Computed values

1. amorphous InGaZnO4, O atom (bonded to 1 In, 1 Ga and 1 Zn; 3.24 Å from the defect) at an O vacancy (charge +2; the missing O was bonded to 1 In and 2 Zn; nearest metals In at 2.2 Å, Zn at 2.4 Å, Zn at 2.5 Å, Ga at 2.7 Å and Ga at 2.8 Å): DFT-r2SCAN (remark: such values missed their lab check; a learned potential made the glass) quadrupole coupling C_Q of ¹⁷O 4.89 MHz, field-gradient asymmetry η 0.66